Simulation summary

GdCrO4, (110) film, about 10 Å thick
functional: DFT (PBEsol)
unit-cell parameter a: 5.953 angstrom
unit-cell edge length b: 5.953 angstrom
mean nearest-neighbour distance: 1.788 angstrom
z_max − z_min of the atomic positions: 9.537 angstrom

InCa3N3 [Cmcm, No. 63]
functional: HSE06 hybrid DFT
unit-cell parameter a: 9.152 angstrom
unit-cell edge length b: 10.42 angstrom
c-axis lattice parameter: 5.026 angstrom
density: 3.838 g cm⁻³
mean nearest-neighbour distance: 2.194 angstrom
minimum atomic pair distance r_min: 2.083 angstrom

In2Al2As3Sb [P3m1]
functional: r2SCAN meta-GGA
unit-cell parameter a: 4.244 angstrom
c-axis lattice parameter: 13.97 angstrom

Ni2Rh2AsP [P4mm, No. 99]
functional: r2SCAN meta-GGA
unit-cell parameter a: 3.536 angstrom
c-axis lattice parameter: 5.986 angstrom

AlIn3P3Sb [Pm, No. 6]
functional: r2SCAN meta-GGA
unit-cell parameter a: 7.288 angstrom
unit-cell edge length b: 4.202 angstrom
c-axis lattice parameter: 7.335 angstrom

Fe3AlSi2 [P6/mmm]
functional: DFT (PBEsol)
unit-cell parameter a: 4.898 angstrom
c-axis lattice parameter: 3.765 angstrom
density: 5.322 g cm⁻³
mean nearest-neighbour distance: 2.370 angstrom
average nearest-neighbor distance around Al (CN = 6): 2.449 angstrom

Li2SiTeO6 [R3, No. 146]
functional: HSE06 hybrid DFT
unit-cell parameter a: 4.882 angstrom
c-axis lattice parameter: 14.36 angstrom

rock-salt YN [Fm-3m], In substituting for Y, 1 in 16
functional: r2SCAN meta-GGA
unit-cell parameter a: 4.883 angstrom
mean dopant–neighbour distance over the 6 closest atoms: 2.463 angstrom
ΔV/V (per-atom volumes): -0.787 %

KAsS3 [P1, No. 1]
functional: HSE06 hybrid DFT
unit-cell parameter a: 4.612 angstrom
unit-cell edge length b: 7.904 angstrom
c-axis lattice parameter: 7.818 angstrom

TlLi2Cl3, slab model of the (010) surface, about 8 Å thick (on the ordered crystal's own axes)
functional: DFT (PBEsol)
unit-cell parameter a: 4.044 angstrom
unit-cell edge length b: 12.57 angstrom
mean nearest-neighbour distance: 2.515 angstrom
z_max − z_min of the atomic positions: 5.284 angstrom

Ga4In3As2Sb5 [P1, No. 1], arsenic-site sulfur (next to 3 Ga and 1 In), 1 in 4
functional: r2SCAN meta-GGA
unit-cell parameter a: 4.402 angstrom
unit-cell edge length b: 9.737 angstrom
c-axis lattice parameter: 10.70 angstrom
mean dopant–neighbour distance over the 4 closest atoms: 2.590 angstrom
ΔV/V (per-atom volumes): 0.245 %

Mo3Ta [P4/mmm, No. 123]
functional: r2SCAN meta-GGA
unit-cell parameter a: 4.500 angstrom
c-axis lattice parameter: 3.187 angstrom

beta-Y2Si2O7, oxygen-site germanium (site 3 of 3), 7.14% Ge
functional: HSE06 hybrid DFT
unit-cell parameter a: 6.904 angstrom
unit-cell edge length b: 9.162 angstrom
c-axis lattice parameter: 4.860 angstrom
average distance from the dopant site to its nearest neighbor: 2.101 angstrom
ΔV/V (per-atom volumes): 4.277 %

Zn2CdMg2Se5 [R3m, No. 160]
functional: HSE06 hybrid DFT
unit-cell parameter a: 4.160 angstrom
c-axis lattice parameter: 51.17 angstrom
density: 4.461 g cm⁻³
mean nearest-neighbour distance: 2.524 angstrom
minimum atomic pair distance r_min: 2.465 angstrom

PdYBC [P4/nmm, No. 129]
functional: r2SCAN meta-GGA
unit-cell parameter a: 3.739 angstrom
c-axis lattice parameter: 7.769 angstrom
density: 6.672 g cm⁻³
mean nearest-neighbour distance: 1.896 angstrom
minimum atomic pair distance r_min: 1.467 angstrom

CsNa2Bi [Fm-3m]
functional: r2SCAN meta-GGA
unit-cell parameter a: 8.194 angstrom
density: 4.684 g cm⁻³
mean nearest-neighbour distance: 3.548 angstrom
minimum atomic pair distance r_min: 3.548 angstrom